Formula	Symmetry	System	Theory	Theoretical absorption onset relative to the band gap [eV]	Refractive index at 589 nm	Birefringence at 589 nm
silver(I) selenate (Ag2SeO4)	Fddd	gap: HSE06, wavelength: 589, thickness: 500	an independent-particle absorption spectrum (r2SCAN, shifted to HSE06's gap)	0.59	1.99	0.025
BiAlTe	Pnma	gap: HSE06, wavelength: 589, thickness: 500	an independent-particle absorption spectrum (r2SCAN+rVV10, shifted to HSE06's gap)	0.13	4.26	0.656
Mg2Mn2Ta2O9	P-3c1	gap: HSE06, wavelength: 589, thickness: 500	an independent-particle absorption spectrum (r2SCAN, shifted to HSE06's gap)	0.27	2.05	0.061
ScVO3	Ibca	gap: HSE06, wavelength: 589, thickness: 500	an independent-particle absorption spectrum (r2SCAN+U, shifted to HSE06's gap)	0.23	2.16	0.086
MnTeO3	Pnma	gap: HSE06, wavelength: 589, thickness: 500	an independent-particle absorption spectrum (r2SCAN+U, shifted to HSE06's gap)	0.15	2.21	0.132
MgCdSe2	P-4m2	gap: HSE06, wavelength: 589, thickness: 500	an independent-particle absorption spectrum (r2SCAN, shifted to HSE06's gap)	0.04	2.42	0.008
Bi12FeTa3O28	P1	gap: HSE06, wavelength: 589, thickness: 500	an independent-particle absorption spectrum (r2SCAN, shifted to HSE06's gap)	0.16	2.49	0.051
K2SnP2	Ibam	gap: HSE06, wavelength: 589, thickness: 500	an independent-particle absorption spectrum (r2SCAN+rVV10, shifted to HSE06's gap)	0.33	2.66	0.369